{"compound": "a-HfO2 functionalized with OH at 6.7 groups/nm²", "system": "Zn atom (in C2H5Zn; bonded to C, and to 2 O of the surface) of the adsorbed product of the step O-H* + ZnEt2 → O-ZnEt* + C2H6, adsorbate coverage of 0.84 per nm²", "method": "PBEsol ΔSCF on r²SCAN+rVV10 geometries", "remark": "not checked against measurements; one small patch, and a learned potential made the glass; the product may have lower forms", "Zn 2p3/2 XPS shift relative to Zn bonded to 2 C in diethylzinc vapor [eV]": -2.01}
{"compound": "Ti on Hf's site near the interface of monoclinic HfO2(001) on amorphous SiO2", "system": "0.8 Å into the monoclinic HfO2 layer from interface 2, 7-fold coordinated by O", "method": "HSE06", "remark": "one site in one model; one charge is only metastable; a lower electronic state wasn't relaxed; this method missed its lab check", "(-1/-2) charge transition level above the VBM of monoclinic HfO2 [eV]": 6.37, "thermodynamic transition level (-1/-2) below the monoclinic HfO2 CBM [eV]": -0.69, "-1/-2 trap level above the valence band edge of amorphous SiO2 [eV]": 6.99, "EC − Et (-1/-2, a-SiO2) [eV]": 0.49}
{"compound": "the aqueous oxidation of the In-P bond of In(OH)2(H2O)-PH2 (a cluster model of InP) by H2O2", "system": "2 further explicit waters, etchant at 1 mol/L, multistep oxidation", "method": "ωB97M-V/SMD//B3LYP-D4", "remark": "this method missed its lab check; probably too high, as this functional overestimates saddles with a long O-O bond; includes the metal's uptake of water; the metal may hold too few waters", "electronic energy of the first transition state relative to the separated reactants (P-O forms, O-O breaks and H transfer) [kJ/mol]": 70.4}
{"compound": "Al2O3/4H-SiC(0001)", "system": "Al atom (bonded to 2 O at 1.77 to 1.78 Å and 1 C at 1.97 Å; 1.9 Å from the defect's centre; 1.1 Å into the amorphous Al2O3 from the interface at the C face (000-1) of 4H-SiC) at an O vacancy (charge 0; 1.8 Å into the amorphous Al2O3 from the interface at the C face (000-1) of 4H-SiC) in a stack", "method": "HSE06", "remark": "one small model of the interface", "ground-state intrinsic atomic orbital charge q_IAO of Al [e]": 1.02}